DFT results

hexagonal ordered W0.5Mo0.5S2 (space group P-6m2), +2% [11-20] uniaxial strain, lateral dimensions fixed by PBE+D3(BJ) (remark: doubtful) -> electron band mass 0.67 mₑ
cubic BaTiO3 (space group Pm-3m), -3% biaxial strain in the (001) plane by PBE -> electron band mass 0.58 mₑ [experiment: unstrained BaTiO3 (P4mm): electron mass = 6.5 m_e]